Computed values

GGA-PBEsol run on ZrRh2Cu (space group Fm-3m), Ni substituting for Cu, 1 in 8 finished: substitution energy = 0.42 eV
PET-MAD-S 1.6 (machine-learned potential) run on Hg2STe (space group I-42d, No. 122), Br at the S position, 1 in 8 finished: substitution energy = -0.60 eV
HSE run on Ag5In3 (space group P3m1, No. 156), Pt at the Ag position (site 3 of 5), 1 in 20 (remark: doubtful) finished: substitution energy = 0.10 eV
r2SCAN+SOC run on Pd6CuBi (space group P4/mmm), Pb substituting for Bi, 1 in 4 finished: substitution energy = -0.19 eV
r2SCAN+D3(BJ)-ATM run on orthorhombic LaTiO3 (space group Pnma, No. 62), P at the O position (4-fold site), 1 in 24 (remark: doubtful: it includes the strain energy of another functional's geometry) finished: substitution energy = 5.38 eV
r²SCAN run on Nb2Mn3Pt (space group R-3m, No. 166), Ag at the Pt position, 1 in 4 finished: substitution energy = 2.62 eV
HSE run on LaSc2Rh9 (space group C2/m), Co substituting for Rh (12-fold site), 1 in 27 (remark: doubtful: it includes the strain energy of another functional's geometry) finished: substitution energy = 0.03 eV
PET-OMat-S (machine-learned potential) run on RbCaH2F (space group P4/mmm, No. 123), K at the Rb position, 1 in 6 finished: substitution energy = 0.05 eV
r2SCAN+rVV10 run on Ti2GaN (space group P63/mmc), Co substituting for Ga, 1 in 8 finished: substitution energy = 1.74 eV
r2SCAN+SOC run on PdAuNiSn2 (space group P3m1, No. 156), Bi at the Sn position (next to 3 Ni and 3 Pd), 1 in 12 (remark: doubtful: it includes the strain energy of another functional's geometry) finished: substitution energy = 1.07 eV
HSE06+D3(BJ) run on 4H-NbSe2, Cd at the Nb position (site 3 of 3), 1 in 12 (remark: doubtful: it includes the strain energy of another functional's geometry) finished: substitution energy = 3.60 eV
TM run on SrPdAgGe2 (space group I-4m2, No. 119), Sb at the Ge position, 1 in 10 (remark: doubtful: it includes the strain energy of another functional's geometry) finished: substitution energy = -0.21 eV
GGA-PBEsol run on stannite-type Cu2HgGeS4, Pd at the Cu position, 1 in 8 finished: substitution energy = 0.86 eV
GGA-PBEsol run on Ca2N (space group R-3m, No. 166), C at the N position, 1 in 16 finished: substitution energy = 3.54 eV
MACE-MPA-0 (machine-learned potential) run on TiPdZn2 (space group F-43m, No. 216), Ag at the Pd position, 1 in 8 finished: substitution energy = 1.26 eV
rVV10 run on InGa2TeSe2 (space group P3m1, No. 156), Bi at the Te position (site 2 of 2), 1 in 8 finished: substitution energy = 1.33 eV